DFT results

DFT-HSE06 predicts that a substitutionally disordered alloy of LaTixSc1−xO3 (x = 0.125) in Pnma has a calculated E_g of 2.5 eV.

DFT-r2SCAN gives a (100) slab of baddeleyite titanium(IV) oxide (O termination above Ti, from the bulk band edges) an ionization potential (IP) of 8.0 eV. In experiments on TiO2 (phase not stated), the ionisation energy is 7.3 eV.

DFT-r2SCAN gives a (100) slab of strontium monoaluminate in C2 (Al2O2 termination above O, from the bulk band edges) an ionization potential (IP) of 7.3 eV.

DFT-r2SCAN gives the (130) surface of Pd2Sb in Cmc21 (ending in Pd over Sb, Sb, Pd and Pd) a surface energy of 0.9 J/m².

DFT-r2SCAN gives a self-trapped hole in dolomite-type BaTi(BO3)2 in R-3 (remark: The perfect crystal gains by a distortion that a defect or a carrier set off in another calculation, so it is probably unstable at 0 K, and these numbers are for the undistorted form) a trapping energy E_trap of 0.59 eV, a trap level above the valence band edge of 1.71 eV, a distortion energy E_dist of 1.12 eV and a hopping energy barrier E_hop of 0.22 eV.

DFT-HSE06 predicts that a (011) slab of V2Ti2GaSe8 in Imm2 (Ti termination above 3 Se, from the bulk band edges) has a CBM depth below vacuum of 4.1 eV.

r²SCAN with HSE06 band edges predicts that a potassium-on-barium substitution in BaMo4O16P2 in I-42m (under the most favorable growth conditions for the defect) (remark: further charges may be stable) has a formation energy ΔE_f with the Fermi level at the center of the bandgap of 0.33 eV.

DFT-r2SCAN predicts that a (101) slab of ordered Zr1.5Ti0.5Bi in Immm (a half layer of Zr termination above Ti) has a work function Φ of 3.3 eV.

DFT-r2SCAN gives the (0001) surface of Ti4Al2CN in P-3m1 (ending in Ti over C) a work function Φ of 4.7 eV.

DFT-HSE06 gives Si on Sc's site next to a vacancy of Sc in cubic Sc2O3 in Ia-3 (remark: the host may rearrange around Si_Sc–v_Sc(+1)) a charge-state transition level (+/2-) referenced to the VBM of 1.80 eV and a charge-state transition level (+/2-) under the CBM of 3.90 eV.

DFT-HSE06 predicts that the complex formed by an yttrium-on-zirconium substitution and a chlorine-on-oxygen substitution in baddeleyite (zirconium oxide) (remark: the host may rearrange around Cl_O(+3); the host may rearrange around Y_Zr(+1)) has a pairing energy (positive means attraction) for Fermi level at the host's own trapped hole's level of 0.75 eV.

r²SCAN+U gives a neutral O vacancy in Ba3Mn2O8 in R-3m (site 6c at 0 0 0.33, O-rich) an energy of formation of 3.2 eV.

DFT-r2SCAN predicts that a (101) slab of Sn2GaInBa3 in Imm2 (In termination above Ga) has a work function Φ of 3.4 eV.

DFT-r2SCAN predicts that the (100) surface of Cu3PSe2S2 in Pmn21 (ending in CuPSe2 over S) has a work function Φ of 5.6 eV.

r²SCAN with HSE06 band edges gives an aluminum antisite on the beryllium site in AlBeLa3S7 in P63 (under the most favorable growth conditions for the defect) a formation energy (charge +1, Fermi level at VBM) of -2.47 eV and a formation energy (charge 0, Fermi level at VBM) of 0.49 eV.

r²SCAN+rVV10 gives a (201) slab of As2TeSe2 in C2/m (Se termination above Se and AsTe) a mean in-plane tensile surface stress of 0.1 N/m.

r²SCAN+rVV10 with HSE06 band edges gives As vacancy in As2SeS2 in P21/c (site 4e at 0.29 0.67 0.98) a ZPL (e⁻ capture at q = 0) of 0.98 eV and a structural relaxation energy after a defect of charge 0 captures an electron of 0.68 eV.

DFT-HSE06 gives Mg on Tb's site in CsTbZnSe3 in Cmcm (remark: further charges may be stable; 4f levels left out) a charge-state transition level (+/-) referenced to the VBM of 0.54 eV and a charge-state transition level (+/-) under the CBM of 2.45 eV.

DFT-r2SCAN gives a neutral boron vacancy in zirconium dodecaboride in Fm-3m (at the B-rich extreme) an unrelaxed E_form of 3.65 eV and a change in net magnetisation of 0.0 μ_B.

DD-RSH-CAM predicts that an oxygen vacancy in holmium aluminium borate in R32 (18f (0.03, 0.22, 0.19)) (remark: 4f levels left out) has a charge-state transition level (2+/0) referenced to the VBM of 5.79 eV and a charge-state transition level (2+/0) under the CBM of 3.95 eV.

DFT-r2SCAN gives a (001) slab of BaSb2B4O12 in C2/c (a half layer of Sb termination above O) a perpendicular relaxation of the outermost antimony atoms away from the slab's central plane of 0.01 Å.

r²SCAN with HSE06 band edges gives a molybdenum antisite on the thulium site in MoTmO4F in C2/m (remark: further charges may be stable) a free-to-bound emission linewidth at 300 K (electron capture in charge state +2) of 0.63 eV.

DFT-HSE06 gives the complex formed by a zirconium vacancy and a tungsten-on-hafnium substitution in ordered Hf0.5Zr0.5O2 in Pc (modeled as an ordered alloy) (remark: some electrons of W_Hf–v_Zr(-7) may be the host's own; W_Hf–v_Zr(-7) may not be converged; a level of W_Hf–v_Zr may be missing) a charge-state transition level (4-/7-) referenced to the VBM of 5.39 eV and a charge-state transition level (4-/7-) under the CBM of 0.19 eV.

r²SCAN with HSE06 band edges predicts that a native sulfur interstitial in HfLiRbS3 in Cmcm (under the most favorable growth conditions for the defect) has a formation energy (charge +2, Fermi level at VBM) of 0.44 eV, a formation energy (charge +1, Fermi level at VBM) of 0.49 eV, a formation energy (charge -1, Fermi level at VBM) of 3.94 eV and a formation energy (charge -2, Fermi level at VBM) of 6.38 eV.

r²SCAN+rVV10 with HSE06 band edges predicts that a lithium-on-magnesium substitution in MgAg2SiTe4 in I-42m (under the most favorable growth conditions for the defect) has a formation energy (charge 0, Fermi level at VBM) of 0.54 eV and a formation energy (charge -1, Fermi level at VBM) of 0.62 eV.

DFT-HSE06 gives a fluorine-on-sulfur substitution in ordered MgSe0.5S0.5 in R-3m (remark: further charges may be stable) a charge-state transition level (+/-) referenced to the VBM of 2.81 eV and a charge-state transition level (+/-) under the CBM of 0.09 eV.

r²SCAN+rVV10 gives a (101) slab of bismuthinite (bismuth trisulfide) in Pnma (S termination above S) a surface energy of 0.4 J/m².

r²SCAN+rVV10 with HSE06 band edges gives an arsenic vacancy in CuPt-ordered InAs0.5P0.5 (under the most favorable growth conditions for the defect) a formation energy ΔE_f with the Fermi level at the center of the bandgap of 1.89 eV.

r²SCAN+rVV10 with HSE06 band edges gives a native fluorine interstitial in SnPF7 in P1 a free-to-bound emission linewidth at 300 K (electron capture in charge state 0) of 0.86 eV.

DFT-r2SCAN gives a (10-11) slab of Ru3TiBa4O12 in R-3m (Ti termination above Ba, from the bulk band edges) a CBM depth below vacuum of 3.0 eV.

DFT-HSE06 predicts that a native tin interstitial in cubic barium metastannate in Pm-3m (remark: further charges may be stable) has a charge-state transition level (+/0) referenced to the VBM of 2.51 eV and a charge-state transition level (+/0) under the CBM of 0.00 eV.

DFT-r2SCAN predicts that Lu2BaO4 in Pnma has a V/N of 15 A^3/atom.